First-principles data

formula	symmetry	theory	D_calc [g/cc]	energy above the convex hull of competing phases [meV atom⁻¹]	cohesive energy per atom [eV/atom]
Ca₂N₈Si₅	Cc	r2SCAN+rVV10	3.09	-32	5.92
Ba3SiI2	Fddd	r2SCAN+rVV10	4.43	-25	3.74